* Ba2In7Al (P-4m2), H_i[0], 40-atom simulation cell: MS-PBEl density of states within about 0.4 eV of the Fermi level 0.283 states/eV per atom
* RhPt6Au (P4/mmm), neutral Au vacancy, 32-atom cell: DFT-r2SCAN density of states within about 0.4 eV of the Fermi level 1.419 states/eV per atom
* Mg3Sc2Co2 (P2/m): DFT-r2SCAN density of states within about 0.4 eV of the Fermi level 0.693 states/eV per atom
* In3GaBi4 (P-43m), Al_Ga, 1 of 4 replaced: DFT (LDA) density of states within about 0.4 eV of the Fermi level 0.432 states/eV per atom
* Ti3S4Se2 (P3m1): DFT (LDA) density of states within about 0.4 eV of the Fermi level 0.286 states/eV per atom
* BaAg7Zn5 (Cm), Pb substituting for Ag (next to 6 Ag, 2 Ba and 4 Zn), 1 in 14: DFT-r2SCAN density of states within about 0.4 eV of the Fermi level 0.329 states/eV per atom
* Ca2Cu3ZnGa4 (P-4m2): optB88-vdW density of states within about 0.4 eV of the Fermi level 0.428 states/eV per atom
* Rh5Pt (P-62m), V_Rh[0] (next to 2 Pt and 10 Rh), 36-atom simulation cell: DFT-HSE06 density of states within about 0.4 eV of the Fermi level 1.284 states/eV per atom